AcInS2 (space group P21/m) was studied in r2SCAN meta-GGA (remark: doubtful), where its electron effective mass equals 0.55 m_e.
Pb2SnS3 (space group P-3m1) was studied in mBJ (remark: doubtful), where its electron effective mass equals 0.19 m_e.
Li2AgPSe2S2 (space group Fmm2) was studied in DFT (PBEsol) (remark: doubtful), where its electron effective mass equals 0.45 m_e.
Cs2TlTaSe4 (space group I-42m) was studied in rev-vdW-DF2, where its electron effective mass equals 0.94 m_e.
Within AM05, RbInS2 (space group R-3m) is found to have an electron effective mass of 0.21 m_e.
calcium hexafluoroplumbate (CaPbF6) (space group R-3) was studied in TASK, where its electron effective mass equals 1.79 m_e.
Within SG4, Mg2TiSnO6 (space group R3) is found to have an electron effective mass of 0.88 m_e.
CaZnPH (space group R-3m) was studied in r2SCAN meta-GGA, where its electron effective mass equals 0.43 m_e.
Within DFT (PBEsol), Mg2Zn3S4Se (space group R3m) is found to have an electron effective mass of 0.17 m_e.
RbAuO2 (space group C2/m) was studied in PBEsol+D3(BJ), where its electron effective mass equals 0.89 m_e.
Within AK13, BaMgOS (space group P63mc) (remark: doubtful) is found to have an electron effective mass of 0.87 m_e.
Li2BiSbO4 (space group P2/m) was studied in DFT (PBEsol), where its electron effective mass equals 0.38 m_e.
NaBe4As3 (space group R-3m) was studied in r2SCAN meta-GGA, where its electron effective mass equals 0.32 m_e.
SOBr2 (space group P21/m) was studied in rVV10, where its electron effective mass equals 1.95 m_e.
Pb2SnSTeSe (space group Imm2) was studied in LAK, where its electron effective mass equals 0.22 m_e.
Mg2CdP2 (space group P3m1) was studied in r2SCAN meta-GGA, where its electron effective mass equals 0.25 m_e.
Within r2SCAN meta-GGA, YAgS2 (space group C2) is found to have an electron effective mass of 0.51 m_e.
Within HLE17, CaIn2PbBr6 (space group R3) is found to have an electron effective mass of 2.16 m_e.
Al4P2AsSb (space group Amm2) was studied in N12, where its electron effective mass equals 0.28 m_e.
YAlF6 (space group Fm-3m) was studied in DFT-LDA, where its electron effective mass equals 0.61 m_e.
Within OFR2, ordered GeS1.5Se0.5 (space group Pm) (remark: doubtful) is found to have an electron effective mass of 0.44 m_e.
HfTi2Ru3Al6 (space group Imm2) was studied in DFT (PBEsol) (remark: doubtful), where its electron effective mass equals 0.37 m_e.
Within TASK, K5AuO2Te (space group P4/mmm) is found to have an electron effective mass of 1.03 m_e.
Sc3In2AlN6 (space group P-3m1) was studied in r2SCAN+rVV10, where its electron effective mass equals 0.61 m_e.
Within HSE06 hybrid DFT, Sr2CaZn2P4 (space group C2/m) is found to have an electron effective mass of 0.46 m_e.
Within r2SCAN meta-GGA, CuAgGa2Br8 (space group C2) is found to have an electron effective mass of 0.44 m_e.
Hf3S5Te (space group R3) was studied in rVV10, where its electron effective mass equals 0.59 m_e.
ordered CdS0.25Te0.75 (space group Pmn21) was studied in DFT (PBEsol), where its electron effective mass equals 0.07 m_e.
Within WC, RbKLaYO4 (space group P2/m) is found to have an electron effective mass of 0.65 m_e.
Within DFT (PBEsol), Ag2LuGaSe4 (space group I-4) is found to have an electron effective mass of 0.17 m_e.
Within BEEF-vdW, Cs3RbAuBr3 (space group Amm2) is found to have an electron effective mass of 0.66 m_e.
SrLaAgS3 (space group C2/m) was studied in r2SCAN meta-GGA, where its electron effective mass equals 0.49 m_e.